Task: estimate the r2SCAN result for BaMg2F6 in P4/mmm.
Answer: B/G ratio 2.76, speed of sound (longitudinal) 5.54 km/s, transverse sound velocity 2.74 km/s, Debye velocity 3.08 km/s, Debye temperature 376 K and glass limit of κ_lat 1.0 W m⁻¹ K⁻¹

Q: What does r2SCAN give for Al3C3U in P63/mmc, hexagonal?
A: The single-crystal elastic constant C11 is 342 GPa, the single-crystal elastic constant C12 is 90.7 GPa, the single-crystal elastic constant C13 is 85.5 GPa, the single-crystal elastic constant C33 is 324 GPa and the single-crystal elastic constant C44 is 143 GPa.

Q: What does r2SCAN give for FeRh2Ta in P4/mmm, tetragonal?
A: The total magnetic moment per atom is 0.7 μB per atom.

Task: estimate the r2SCAN+rVV10 result for At2Pb3Se2 in C2/m, monoclinic.
Answer: formation energy per atom -0.6 eV atom⁻¹

Q: What does r2SCAN give for SrAu3Ge in I4mm?
A: The DOS at EF is 0.39 per eV per atom.

Q: What does r2SCAN give for Ag3Al2Au3 in P-62m, hexagonal?
A: The Ag 4d orbital occupancy per atom is 9.9, the barycentre of the filled part of the Ag 4d band referenced to the Fermi energy is -4.83 eV, the Au 5d orbital occupancy per atom is 9.7, the barycentre of the filled part of the Au 5d band referenced to the Fermi energy is -5.43 eV, the Al 3p orbital occupancy per atom is 2.6 and the barycentre of the filled part of the Al 3p band referenced to the Fermi energy is -4.30 eV.

Q: What does r2SCAN+rVV10 give for Rb3NpSb3Se8 in R-3m?
A: The total magnetic moment per atom is 0.0 μB per atom.

Q: What does r2SCAN give for AgAu4Ca2Ge3 in P-4m2, tetragonal?
A: The reflectance at 450 nm is 48 %, the reflectance at 550 nm is 57 %, the reflectance at 633 nm is 56 % and the reflectance at 650 nm is 56 %.

Q: What does r2SCAN+rVV10 give for Al2SbTe4 in P4/nnc, tetragonal?
A: The distance to the convex hull is 0.0 meV per atom, the E_coh is 3.31 eV atom⁻¹, the density is 4.98 g/cm3 and the ΔHf (incl. SOC) is -0.401 eV atom⁻¹.

Task: estimate the r2SCAN result for TiWC in P21/c.
Answer: formation energy per atom -0.5 eV atom⁻¹

Task: estimate the r2SCAN result for Ba2CeCs3O6 in C2/m, monoclinic.
Answer: Cs 5p orbital occupancy per atom 5.9, barycentre of the filled part of the Cs 5p band referenced to the Fermi energy -7.81 eV, Ba 5p orbital occupancy per atom 5.9, barycentre of the filled part of the Ba 5p band referenced to the Fermi energy -10.61 eV, Ce 5d orbital occupancy per atom 1.6 and barycentre of the filled part of the Ce 5d band referenced to the Fermi energy -1.59 eV

Q: What does r2SCAN give for Ag3O8PdSc3 in C2/m, monoclinic?
A: The O 2p orbital occupancy per atom is 5.0 and the occupied O 2p band center relative to the valence band maximum is -2.98 eV.